Simulation summary

α-aluminum(III) oxide, vacant Al site (VAl), charge 0, spin 3/2, about C3 symmetry, nucleus: Al with 6 O at 1.86 to 1.97 Å, 3.0 Å from the atom with the most spin, mean of 3 alike / r2SCAN on HSE06 geometries (remark: the ground state is unsure; the isotropic part lacks core polarization) / isotropic ²⁷Al hyperfine coupling a -1.25 MHz / axial ²⁷Al hyperfine coupling b (A∥ = a + 2b) 0.26 MHz
wurtzite aluminium nitride (P63mc), Ge-on-N substitution (GeN), charge +1, spin 1, about Cs symmetry, nucleus: Al with 4 N at 1.86 to 1.93 Å, 4.71 Å from the atom with the most spin, mean of 2 alike / DD-PBE0 on HSE06 geometries (remark: the isotropic part lacks core polarization) / isotropic ²⁷Al hyperfine coupling a 5.88 MHz / axial ²⁷Al hyperfine coupling b (A∥ = a + 2b) 0.98 MHz